Computed values

- InAlN2 [Cm]: r²SCAN cell parameter a 10.74 Å, lattice parameter b 6.635 Å, cell length c 7.859 Å
- Sc2CuGe2 [C2/m]: r²SCAN cell parameter a 10.05 Å, lattice parameter b 4.053 Å, cell length c 9.646 Å, crystal density 5.708 g/cc, average nearest-neighbor distance ⟨dNN⟩ 2.558 Å, conventional unit cell angle β 117.8 degrees
- ScCu5Sn2 [P4/mmm], Sc-site Y, substituted fraction x = 1/4: SevenNet-l3i5 (machine-learned potential) energy of substitution -0.01 eV
- BaSr3S4 [P4/mmm], neutral Sr vacancy (site 2 of 2), 32-atom cell, from the pure elements: MACE-MPA-0+D3(BJ) (machine-learned potential) ΔEf 5.48 eV
- Rb2Co2NiS4 [Fmmm], neutral Ni-site vacancy, simulation box of 36 atoms: r²SCAN net magnetic moment of the simulation cell (spin only) 10 μB, maximum atom-resolved spin moment 1.226 μB
- PbSn3Se4 [Cmmm], neutral O interstitial defect, 32-atom simulation cell, with respect to the elemental phases: SevenNet-l3i5 (machine-learned potential) ΔEf -1.18 eV
- ZrFe4Si2(001) surface [P42/mnm], film thickness 7.3 Å: HSE06 average DOS within approximately ±0.2 eV of the Fermi level 0.435 states/eV per atom, near-EF spin polarization -27.85 %, maximum atom-resolved spin moment 3.110 μB
- Sn2Sb2Se5 [P-3m1], Si substituting for Sb, 1 in 8: LDA computed HOMO-LUMO gap 0.000 eV
- HfSn2S2Se4 [P3m1], S-site Cl (next to 3 Hf), substituted fraction x = 1/8: optB86b-vdW (remark: doubtful: it includes the strain energy of another functional's geometry) energy of substitution -0.05 eV
- V3Mo8 [C2/m]: SevenNet-l3i5 (machine-learned potential) B0 254 GPa
- D019 Ti3Sn(10-10) surface [P63/mmc], film thickness 5.1 Å: HSE06 average DOS within approximately ±0.2 eV of the Fermi level 1.135 states/eV per atom
- MnPd6Sb [P4/mmm]: r²SCAN volume 15.6 Å3/atom